Simulation summary

Ni<sub>2</sub>PtRu (I-4m2) by DFT (PBEsol) (remark: without LO-TO splitting) => highest zone-center phonon 254 cm⁻¹
Br<sub>2</sub>Cl<sub>4</sub>OsRb<sub>2</sub> (I4/mmm) by DFT (PBEsol) (remark: without LO-TO splitting) => highest zone-center phonon 334 cm⁻¹
Ga<sub>2</sub>Ir<sub>2</sub>LaSr (P-3m1) by DFT (PBEsol) (remark: without LO-TO splitting) => highest zone-center phonon 225 cm⁻¹
Au<sub>3</sub>MgZn<sub>4</sub> (C2/m) by DFT (PBEsol) (remark: without LO-TO splitting) => highest zone-center phonon 280 cm⁻¹
AgCaLaY (P4mm) by SevenNet-l3i5 (machine-learned potential) (remark: without LO-TO splitting) => highest zone-center phonon 145 cm⁻¹
YScAgCu (F-43m) by DFT (PBEsol) (remark: without LO-TO splitting) => highest zone-center phonon 190 cm⁻¹
Cu<sub>6</sub>La<sub>2</sub>Sr (P6/mmm) by PET-OMAD-S (machine-learned potential) (remark: doubtful: it relaxed to a cell whose proportions differ from the given one's by over 8%; without LO-TO splitting) => highest zone-center phonon 179 cm⁻¹
Ni2Zr2Ge3 (Cmcm) by MACE-MPA-0 (machine-learned potential) (remark: without LO-TO splitting) => highest zone-center phonon 292 cm⁻¹
Ni2SnSb (Pbcm) by PET-OMat-S (machine-learned potential) (remark: without LO-TO splitting) => highest zone-center phonon 269 cm⁻¹
Ca3Pt4Si2 (C2/m) by DFT (PBEsol) (remark: without LO-TO splitting) => highest zone-center phonon 369 cm⁻¹
CaKRbH$_{4}$ (I4mm) by DFT (PBEsol) (remark: without LO-TO splitting) => highest zone-center phonon 1222 cm⁻¹
Lu<sub>2</sub>MoO<sub>6</sub> (I-42m) by PET-MAD-S 1.6 (machine-learned potential) (remark: without LO-TO splitting) => highest zone-center phonon 943 cm⁻¹
AsCa<sub>2</sub>GaGe (P2<sub>1</sub>/m) by DFT (PBEsol) (remark: without LO-TO splitting) => highest zone-center phonon 284 cm⁻¹
CdS<sub>2</sub>Te<sub>3</sub>Zn<sub>4</sub> (R3m) by Stillinger-Weber (force field) (remark: without LO-TO splitting) => highest zone-center phonon 417 cm⁻¹
Al<sub>2</sub>NiY (Cmmm) by DFT (PBEsol) (remark: without LO-TO splitting) => highest zone-center phonon 413 cm⁻¹
Cl<sub>6</sub>LiTiTl<sub>2</sub> (P-3m1) by DFT (PBEsol) (remark: without LO-TO splitting) => highest zone-center phonon 388 cm⁻¹